* gaseous GeH3(OMe), name: methoxygermane: B2GP-PLYP-D3(BJ)//ωB97X-D3(BJ) (remark: not checked against measurements) vertical ionization energy 10.25 eV, adiabatic ionization energy 9.64 eV
* monoclinic HfO2 (P21/c), Fe on Hf's site, in its lowest form at each charge: r2SCAN (remark: the spin is unsure; not checked against measurements) transition level above valence band (0/-1) 0.60 eV, pressure coefficient of the transition level's height above the valence band (0/-1) 12 meV/GPa, pressure coefficient of the transition level's depth below the conduction band (0/-1) -6 meV/GPa
* Li2Rh3B2 (Pbam, #55), r2SCAN structure, axes c < a < b: LAK ballistic conductance per area (across the (111) plane) 0.364 ×10¹⁵ S/m²
* (101)-oriented α-cristobalite SiO2 with a single-silanol surface concentration of 4.9 × 10¹⁴ cm⁻², V atom (in C6H14O3V; bonded to 3 O, and to O of the surface) of the adsorbed product of the step O-H* + VO(OiPr)3 → O-VO(OiPr)2* + iPrOH, coverage 0.61 per nm²: r2SCAN ΔSCF on r2SCAN+rVV10 geometries (remark: its lab check passed, but had no case like this; its calibration, in a metal, may not carry over; the product may have lower forms; less sure for a transition metal in a compound) core-level V 2p3/2 binding energy (from the vacuum level of the adsorbate-free surface, calibrated to one measured line) 523.01 eV
* metal-insulator-metal stack of monoclinic (010) HfO2 with (001) TiN electrodes and an additional oxygen dose of 7.5 × 10¹⁴ atoms/cm², added F atom (bonded to 1 Ti at 1.98 Å and 1 Hf at 2.02 Å with an angle of 127°; 1.6 Å into the monoclinic HfO2(010) from the electrode's outer plane) at F on O's site (1.6 Å into the monoclinic HfO2(010) from the electrode's outer plane) in a stack: LAK ΔSCF on r2SCAN geometries (remark: atoms' shifts narrowly missed their lab check; one small model of the interface; the oxide's binding energies are probably too high) core-level F 1s binding energy (from the Fermi level, calibrated to one measured line) 685.41 eV
* dissociative ionization of gaseous TaCl3(NH2) to TaCl3⁺ + NH2 + 2e⁻ by electron impact: CCSD(T)//ωB97X-D3(BJ) (remark: not checked against measurements) thermochemical threshold energy at 0 K 11.60 eV
* Au (Fm-3m), (001) top surface, current in that plane and perpendicular to [110], single crystal with fully diffuse surfaces: r2SCAN + a Boltzmann size-effect model (remark: not checked against measurements) square-wire resistivity at 295 K (5 nm wide) 14.9 μΩ cm, square-wire resistivity at 295 K (10 nm wide) 9.33 μΩ cm, square-wire resistivity at 295 K (20 nm wide) 6.29 μΩ cm
* Ru(0001)-p(2×2)-O (θ = 1/4, hcp sites), C atom (bonded to 2 H, O and C) of intact adsorbed EtOH, coverage 0.99 per nm²: r2SCAN ΔSCF on r2SCAN+rVV10 geometries core-level C 1s binding energy (from the Fermi level, calibrated to one measured line) 286.43 eV
* the reaction 13/3 TiSi2(s) + Ti(N(CH3)2)3Cp(g) → 26/3 SiC(s) + 7/3 TiC(s) + 3 TiN(s) + 23/2 H2(g): rev-vdW-DF2 (remark: this method missed its lab check, putting depositions too far uphill) electronic reaction energy -9.27 eV, reaction free energy with each gas at 1 bar (200 °C) -16.82 eV, reaction free energy with each gas at 1 bar (300 °C) -17.86 eV, reaction free energy with each gas at 1 bar (400 °C) -18.92 eV
* phosphosilicate glass with one P to eight Si (modelled as Si32P4O74), reaction Si-O + HCl → Si-Cl + H-O of one molecule with one Si-O bond, mean over 3 typical bonds: r2SCAN on r2SCAN+rVV10 geometries (remark: barely checked against measurements; the glass is a bond-switching model; probably about 0.2 eV too low, to judge by coupled cluster on molecules; at some sites a higher saddle may lie on the way) transition-state energy (relative to the free gas and the empty glass) 2.03 eV, activation barrier (from the molecule's lowest state beside the bond) 1.98 eV
* hydrogen-covered germanium (001)-2×1 surface with its in-plane lattice parameter changed by −3.0%, reaction H* + H* → H2(g) (recombinative desorption) at the two atoms of one dimer (Ge-H and Ge-H), 2.41 nm² cell: rev-vdW-DF2//r2SCAN+rVV10 (remark: not checked against measurements) reaction energy (to the separated products) 0.94 eV, reaction energy (to the adsorbed products, before desorption) 0.88 eV, desorption energy of the gaseous product 0.06 eV
* amorphous In-Ga-Zn oxide (In:Ga:Zn = 2:1:2), Zn atom (neighbours O at 1.93, 2.03, 2.05 and 2.14 Å; H at 1.79 Å; nearest metal Zn at 2.88 Å; 1.79 Å from the defect) at interstitial H (charge -1; as H on metal; nearest metals Zn at 1.8 Å, In at 1.8 Å, Zn at 3.0 Å, Ga at 3.0 Å and In at 3.0 Å): HSE06 on r2SCAN geometries (remark: such values missed their lab check; a learned potential made the glass; usually not the lowest form at this charge; includes a lasting rearrangement of the glass) quadrupole coupling C_Q of ⁶⁷Zn 19.8 MHz, field-gradient asymmetry η 0.81